First-principles data

We ran r2SCAN meta-GGA on a (110)-oriented Pd2ScCa surface (Fm-3m, no. 225) and found that its surface energy per unit area is 0.87 J/m2. We ran r2SCAN meta-GGA on a (010)-oriented ScTeO3F surface (P21/m, no. 11) and found that its surface energy per unit area is 0.48 J/m2. We ran r2SCAN+rVV10 on a (110)-oriented AgRuSc2 surface (Fm-3m, no. 225) and found that its surface energy per unit area is 1.71 J/m2. We ran r2SCAN meta-GGA on the (112) surface of PrMgGe (P4/nmm) and found that its surface energy per unit area is 0.95 J/m2. We ran r2SCAN meta-GGA on a (100)-oriented V2SiO5 surface (P-1, no. 2) and found that its surface energy per unit area is 1.27 J/m2. When a (100)-oriented Ti3PbO7 surface (P21/m, no. 11) is calculated with r2SCAN meta-GGA, the surface energy per unit area is 0.64 J/m2. When a (012)-oriented SnLaSe3 surface (P21/c, no. 14) is calculated with r2SCAN+rVV10, the surface energy per unit area is 0.44 J/m2. We ran r2SCAN meta-GGA on a (021)-oriented ZrHfN surface (Pmn21, no. 31) and found that its surface energy per unit area is 2.08 J/m2.